Simulation summary

- ordered Cd0.875Hg0.125Se (P3m1): PET-OMat-S (machine-learned potential) V/N 30.0 Å³/atom
- ordered ZrGe0.5Si0.5O4 (Cmm2): rigid-ion Morse (force field) V/N 10.8 Å³/atom